First-principles data

With rev-vdW-DF2, we obtain for the band of the symmetric C-H stretch of CH3 bonded to N (4 modes per cell) at the reacting site after the step Hf-O-H* + SiH(NMe2)3 → Hf-O-SiH(NMe2)2* + HNMe2 (earlier: HfCl4 binds at O-H and loses Cl as HCl, then H2O replaces the grafted group's Cl with OH, releasing HCl (three times)) on hydroxylated α-cristobalite SiO$_{2}$(101) (single silanols, 4.9 OH/nm²) (cell area 1.6 nm²) (remark: such values missed their lab check in r2SCAN+rVV10; the product may have lower forms) an intensity-weighted centroid of the harmonic frequencies of 2892 cm^-1.
Calculations on the band of the N-H stretch of weakly hydrogen-bonded NH bonded to two Si (3 modes per cell) at the reacting site before the step N-H* + HfI4 → N-HfI3* + HI on β-Si$_{3}$N$_{4}$(0001) functionalized with NH$_{2}$ at 6.0/nm² and NH at 6.0/nm² (cell area 1.5 nm²) with PBEsol (remark: such values missed their lab check in r2SCAN+rVV10) yield an intensity-weighted centroid of the harmonic frequencies of 3161 cm^-1.